Computed values

[DFT-PBEsol] α-cristobalite SiO2(101) with 4.9 single silanols per nm², band of the Si-O stretch of OH bonded to Ru and Si (one mode per cell) at the reacting site before the step O-Ru(EtCp)* + N2H4 → O-Ru(NHNH2)* + EtCpH (earlier: Ru(EtCp)(dmpd) binds at O-H and loses dmpd as Hdmpd; dmpd = 2,4-dimethylpentadienyl), 1.6 nm² cell (remark: another conformer than in r2SCAN+rVV10): average length of the stretching bonds = 1.667 Å
[r2SCAN+rVV10] aminated monoclinic HfO2(001), with 3.8 bridging NH2 and 3.8 bridging OH per nm², band of the Hf-N stretch of NH2 bonded to two Hf (one mode per cell) at the reacting site after the step N-H* + MoO2Cl2 → N-MoO2Cl* + HCl, 1.1 nm² cell (remark: the product may have lower forms): average length of the stretching bonds = 2.186 Å, longitudinal Cartesian force constant between the bonded atoms = 7.2 eV/Å²